At the DFT (r2SCAN) level, the (110) face of L12-ordered Mn3Ir (2 Mn termination above MnIr) shows a work function of 3.78 eV. According to DFT (r2SCAN), the (0001) face of CsK2 (P6_3/mmc, hexagonal) (3 K termination above Cs) has a work function of 2.28 eV. According to DFT (r2SCAN), the (101) face of V6MoMn (P4/mmm, tetragonal) (2 V termination above MoMn) has a work function of 3.80 eV. According to DFT (r2SCAN), the (111) face of full-Heusler Co2VGa (half a plane of Co termination above V) has a work function of 4.40 eV. At the DFT (r2SCAN) level, the (103) face of Sr5BiNi2O10 (I4/mmm, tetragonal) (Ni termination above O) shows a work function of 3.39 eV. According to r2SCAN+rVV10, the (001) face of Tb6CoTe2 (Pmc2_1, orthorhombic) (Tb termination above Tb and Te) has a work function of 2.88 eV. According to DFT (r2SCAN), the (110) surface of Gd5Au2Sb (I4/mcm) (ending in half a plane of Gd over Au) has a work function of 3.35 eV. At the DFT (r2SCAN) level, the (103) surface of SrRh5As2 (Immm) (ending in As over 2 Rh) shows a work function of 4.13 eV. According to DFT (r2SCAN), the (100) face of CsCl-type ScCo (Co termination above Sc) has a work function of 4.16 eV. At the r2SCAN+rVV10 level, the (02-21) face of Ag3VSe3S (R3m, rhombohedral) (V termination above S) shows a work function of 4.91 eV. According to DFT (r2SCAN), the (001) surface of TmNiGe (Pnma) (ending in Tm over NiGe) has a work function of 3.04 eV. At the DFT (r2SCAN) level, the (010) face of Y3Mg5 (Cmmm, orthorhombic) (YMg3 termination above Y) shows a work function of 3.43 eV. At the DFT (r2SCAN) level, the (110) face of Ag3CrF7 (Cm, monoclinic) (AgF termination above F, Ag and F) shows a work function of 7.48 eV. According to DFT (r2SCAN), the (010) face of Ca2PdPtSn4 (Amm2, orthorhombic) (Ca2PdPtSn4 termination above Ca2PdPtSn4) has a work function of 3.93 eV. According to DFT (r2SCAN), the (110) face of L12 ScPt3 (Pm-3m, cubic) (half a plane of Pt termination above ScPt) has a work function of 4.49 eV. According to DFT (r2SCAN), the (11-20) face of Y3PdPt2In3 (P-62m, hexagonal) (In termination above 2 Y) has a work function of 3.37 eV. According to DFT (r2SCAN), the (001) face of orthorhombic MoGe2 (Ge termination above Ge and Mo) has a work function of 4.73 eV. According to DFT (r2SCAN), the (001) surface of RhCuGa2 (Cmme) (ending in half a plane of Cu over Ga) has a work function of 4.56 eV. At the DFT (r2SCAN) level, the (01-12) surface of Zr3TiZn8 (R3m) (ending in ZrTi over 2 Zn) shows a work function of 3.78 eV. According to DFT (r2SCAN), the (100) face of Ti2V2C3 (C2/m, monoclinic) (C termination above Ti) has a work function of 5.78 eV. According to DFT (r2SCAN), the (001) surface of Co5Ge3 (Cmmm) (ending in Co2Ge2 over Co3Ge) has a work function of 4.56 eV. According to DFT (r2SCAN), the (001) face of CaLaTi2O6 (Pmn2_1, orthorhombic) (2 O termination above O) has a work function of 2.73 eV. At the DFT (r2SCAN) level, the (001) surface of Mg7Zr (I4/mmm) (ending in Mg over Mg) shows a work function of 3.48 eV. According to DFT (r2SCAN), the (0001) face of Mn3Al10 (P6_3/mmc, hexagonal) (3 Al termination above Mn3Al3) has a work function of 4.03 eV.